First-principles data

## PaSnSb(001) surface (space group I4/mmm)
r2SCAN results
r2SCAN energy change on adsorption of H2 without dissociation: -0.15 eV

## In3VO6 (space group R-3)
r2SCAN+U (on a learned potential's structures, which DFT didn't relax again where its forces were small, with any size correction from that potential's own relaxations) results
remark: here with no correction for the supercell's size
hydrogen interstitial migration energy for three-dimensional diffusion: 1.008 eV